Simulation summary

crystal; space group; system; theory; remark; result
half-Heusler TiRhSb; -; Sc_Ti center, 1 in 8; vdW-DF-cx; doubtful; "net spin moment of the cell 0.336 μB; largest spin moment on one atom 0.038 μB"
monoclinic ordered BeHg₀.₅Zn₀.₅S₂(010) surface; Cm, #8; 5.5 Å film; PBEsol; -; ionization energy 6.04 eV
monoclinic ordered Sn₀.₅Ge₀.₂₅Si₀.₂₅; Cm, #8; v_Si[0] center (site 3 of 3), 24-atom cell, from the pure elements; r2SCAN; -; formation energy 1.92 eV
trigonal Cd₅HgS₂Se₄; P3, #143; -; RS-DDH; -; "theoretical widest gap near the Fermi level 1.452 eV; theoretical gap between filled and empty levels 1.452 eV"